DFT results

compound	symmetry	case	theory	remark	result
intermetallic Ta5MoPt10	Immm	-	PET-OMAD-S (machine-learned potential)	-	formation enthalpy -0.61 eV atom⁻¹
intermetallic Ti8In	I4/mmm	-	vdW-DF-cx	-	density of states N(E) averaged over approximately E_F ± 0.4 eV 1.280 states/eV per atom
Ga2Al2BAs5	R3m	(11-20) surface, 3.9 Å film	HISS	-	electron affinity 3.59 eV
Y5AuSe4	I4/m	-	DFT (r2SCAN)	-	density of states N(E) averaged over approximately E_F ± 0.4 eV 0.417 states/eV per atom
intermetallic Sc2PtPd	P4/mmm	-	HISS	-	density of states N(E) averaged over approximately E_F ± 0.4 eV 0.449 states/eV per atom
Ge4S4SeSn	Cm	neutral vacancy on the Ge sublattice (site 1 of 4), supercell size: 30 atoms, reference: pure elements	revTPSS	doubtful: it includes the strain energy of another functional's geometry	energy of formation 0.20 eV
OsRuSe2Te2	C2	-	hybrid DFT (HSE06)	doubtful: it includes the strain energy of another functional's geometry	E_mix (ref. OsTeSe and RuTeSe, both P2/m) 0.132 meV per atom
intermetallic Zr4Ag3	I4/mmm	-	EAM (force field)	-	elastic tensor component C44 64.14 GPa; Poisson's ratio ν_H in the Hill approximation 0.395; v_L (polycrystal) 4.314 km s⁻¹; polycrystalline transverse sound velocity 1.795 km s⁻¹; Debye temperature from elastic constants 219.8 K
TaPt	P4/nmm	neutral Ta-on-Pt antisite, 32-atom cell, Pt-rich	DFT (LDA)	doubtful: it includes the strain energy of another functional's geometry	energy of formation 3.21 eV
lanthanum titanium aluminum oxide (LaTi2AlO6)	Pmc21	-	DFT (r2SCAN)	-	density of states N(E) averaged over approximately E_F ± 0.4 eV 0.453 states/eV per atom
NiAs-type ScTe	P63/mmc	V substituting for Sc, 1 in 24	DFT-PBEsol	-	energy of substitution 2.36 eV
Mo3P6Sb2W	Cm	-	DFT-PBEsol	-	bulk modulus B 170 GPa
intermetallic Mg7In	Fm-3m	-	DFT (r2SCAN)	doubtful	density of states N(E) averaged over approximately E_F ± 0.4 eV 0.374 states/eV per atom
Ag2InSSe2	Cc	Sn substituting for In, 1 in every 6 substituted	hybrid DFT (HSE06)	-	energy of substitution -0.30 eV
Ba3N2OZn	P4/mmm	(110)-oriented surface, film 8.6 angstroms in thickness	hybrid DFT (HSE06)	-	surface formation energy 0.36 J m-2
intermetallic Sc4RuAg	P4/mmm	neutral Ag-on-Sc antisite (next to 4 Ag and 9 Sc), simulation box of 24 atoms	DFT (r2SCAN)	-	mean outward relaxation of the nearest neighbours around the defect -0.053 Å; greatest distance moved by any host atom 0.286 Å
TaVSi	P-62m	-	DFT-PBEsol	-	density of states N(E) averaged over approximately E_F ± 0.4 eV 0.936 states/eV per atom; spin polarisation in the vicinity of the Fermi level -2.45 %; shear modulus (VRH average) 101.4 GPa; aggregate Young's modulus Y (VRH) 262.5 GPa; elastic tensor component C11 347.4 GPa; elastic tensor component C12 142.7 GPa
intermetallic Zr3RuRh2	P4/mmm	Mn substituting for Ru, 1 in every 4 substituted	OFR2	-	density of states N(E) averaged over approximately E_F ± 0.4 eV 0.771 states/eV per atom
hafnium zirconium vanadium telluride (HfZr2VTe8)	P2/m	neutral vacancy on the Te sublattice (site 1 of 4), supercell size: 24 atoms, reference: pure elements	r2SCAN+D3(BJ)	-	energy of formation 1.70 eV
intermetallic RhPt4Al5	P4/m	(110)-oriented surface, film 14.3 angstroms in thickness	DFT-PBEsol	-	surface formation energy 1.85 J m-2
intermetallic Ti3TaCoAl5	P4mm	neutral vacancy on the Ta sublattice, simulation box of 40 atoms	optPBE-vdW	-	density of states N(E) averaged over approximately E_F ± 0.4 eV 0.724 states/eV per atom; spin polarisation in the vicinity of the Fermi level 0.32 %; largest local magnetic moment (spin contribution) 0.130 Bohr magnetons
Zr2AgZn6	P6/mmm	neutral Zr-on-Zn antisite, 27-atom cell	DFT (r2SCAN)	-	mean outward relaxation of the nearest neighbours around the defect 0.127 Å; greatest distance moved by any host atom 0.471 Å
barium ruthenium nitride (Ba3RuN3)	P63/m	(0001)-oriented surface, film 5.5 angstroms in thickness	DFT (LDA)	-	density of states N(E) averaged over approximately E_F ± 0.2 eV 1.220 states/eV per atom
CuInO4Si	Imma	Bi substituting for Si, 1 in every 6 substituted	DFT (r2SCAN)	-	total magnetic moment per cell 1 Bohr magnetons; largest local magnetic moment (spin contribution) 0.391 Bohr magnetons